DFT results

At the MS2 level, Cu2CdSiS2Se2 in Fmm2 (remark: doubtful: it includes the strain energy of another functional's geometry) shows a formation enthalpy of -0.39 eV atom⁻¹.

At the r2SCAN+rVV10 level, orthorhombic Ba3Mn2O5 in Immm (remark: not the ground state) shows a formation enthalpy of -2.55 eV atom⁻¹.

According to MACE-MPA-0 (machine-learned potential), palmierite-type Ba3Nb2O8 has a formation enthalpy of -3.00 eV atom⁻¹.

At the optB88-vdW level, orthorhombic Mo5Ru3 in Cmmm shows a formation enthalpy of 0.17 eV atom⁻¹.

At the DFT-r2SCAN level, SbB3As4 in P-4m2 shows a formation enthalpy of 0.11 eV atom⁻¹.

At the DFT-r2SCAN level, trigonal BaRhO6I in P312 shows a formation enthalpy of -1.31 eV atom⁻¹.

At the mBEEF level, rhombohedral Ce2TeH4 in R-3m shows a formation enthalpy of -0.81 eV atom⁻¹.

At the DFT-PBEsol level, tetragonal NbAu3 in P4/mmm shows a formation enthalpy of -0.14 eV atom⁻¹.

At the DFT-HSE06 level, Hf2Ni2AlSb in I-42d shows a formation enthalpy of -0.74 eV atom⁻¹.

According to r2SCAN+rVV10+SOC, Sb4Te4I3Cl in Cm (remark: doubtful: it includes the strain energy of another functional's geometry) has a formation enthalpy of -0.41 eV atom⁻¹.

At the AM05 level, CsHg2 in Imma (remark: doubtful: it includes the strain energy of another functional's geometry) shows a formation enthalpy of -0.24 eV atom⁻¹.

Measurements on CaZrO3 (Pnma) find a formation enthalpy of -1766.9 kJ/mol, or -3.6625 eV/atom (perovskite, 298.15 K). According to r2SCAN-L, orthorhombic perovskite CaZrO3 (remark: doubtful: it includes the strain energy of another functional's geometry) has a formation enthalpy of -3.52 eV atom⁻¹.

At the OFR2 level, trigonal H2Sb2ZrO6 in P-3m1 (remark: doubtful: it includes the strain energy of another functional's geometry) shows a formation enthalpy of -1.37 eV atom⁻¹.

According to MS-PBEl, rhombohedral YSnN2 in R-3m has a formation enthalpy of -0.37 eV atom⁻¹.

At the DFT-PBEsol level, orthorhombic BaCu2HfS4 in I222 shows a formation enthalpy of -1.17 eV atom⁻¹.

At the DFT (LDA) level, tetragonal Ag2CuSn in P4/mmm shows a formation enthalpy of 0.07 eV atom⁻¹.